ScAg3 (Pm-3n, #223) by r2SCAN => real permittivity ε′ at 633 nm -12, imaginary dielectric function ε_2(633 nm) 29
PdCu4Ga4 (I4/mmm, #139) by r2SCAN => N(E_F) 0.25 per eV per atom
SrIn(BO3)2 (R-3) by r2SCAN => logarithmic volume derivative of the magnetic moment 0.13, K 95.2 GPa
TlIn5Br6 (C2/m, #12) by r²SCAN+rVV10 => Tl 6s orbital occupancy per atom 2.0, centre of gravity of the occupied Tl 6s states with respect to the top of the valence band -4.87 eV, Tl 6p orbital occupancy per atom 0.8, In 5s orbital occupancy per atom 1.9, centre of gravity of the occupied In 5s states with respect to the top of the valence band -3.12 eV, In 5p orbital occupancy per atom 0.8
BiScO3 (R3m, #160) by r2SCAN => main component V_zz of the EFG tensor at Bi -68.9 ×10²¹ V/m², Bi-site field-gradient asymmetry parameter 0.00, Bi NQCC (absolute value) 704 MHz, highest ν_NQR(Bi) 117 MHz, main component V_zz of the EFG tensor at Sc 2.32 ×10²¹ V/m², Sc-site field-gradient asymmetry parameter 0.00
SrAgAu2Al2 (P-3m1, #164) by r2SCAN => average volume per atom 21.2 A^3/atom
Ca4LuO(BO3)3 (Cm, #8) by r2SCAN => Lu 5d orbital occupancy per atom 1.2, centre of gravity of the occupied Lu 5d states with respect to the top of the valence band -2.37 eV, Lu 4f orbital occupancy per atom 14, centre of gravity of the occupied Lu 4f states with respect to the top of the valence band -1.64 eV, B 2p orbital occupancy per atom 1.1, centre of gravity of the occupied B 2p states with respect to the top of the valence band -4.13 eV
Ca12MgPd5 (Immm, #71) by r2SCAN => main component V_zz of the EFG tensor at Mg 0.52 ×10²¹ V/m², Mg-site field-gradient asymmetry parameter 0.65, Mg NQCC (absolute value) 2.49 MHz, highest ν_NQR(Mg) 0.699 MHz
Ca2MgIr4Ge3 (P-4m2, #115) by r2SCAN => plasma frequency 3.65 eV, root mean square (RMS) electron velocity on the Fermi surface 5.26 ×10⁵ m/s, ρ·λ 19.8 ×10⁻¹⁶ Ω m², ω_p,min 3.47 eV, max. plasma freq. 3.73 eV, product of resistivity and electron mean free path along the most favourable axis 18.6 ×10⁻¹⁶ Ω m²
Ba4Au (Cm, #8) by r2SCAN => ΔH_f -0.32 eV/atom
Rb4PdAs2S8 (P-1, #2) by r²SCAN+rVV10 shifted to the HSE06 gap => absorption threshold for vertical transitions at α = 1 μm⁻¹ 3.03 eV, calculated absorption onset relative to the band gap 0.19 eV, absorption threshold for vertical transitions at α = 10 μm⁻¹ 3.52 eV, coefficient of direct absorption for 589 nm light 0.00 per μm, theoretical maximum power conversion efficiency of a 0.5 μm thick solar cell from direct absorption 4.0 %
C14H16O5 (P-1, #2) by r²SCAN+rVV10 shifted to the HSE06 gap => long-wavelength refractive index 1.68, ε_∞ 2.82, n(589 nm) 1.71, long-wavelength Δn 0.203, birefringence Δn at 589 nm 0.233, Abbe no. 32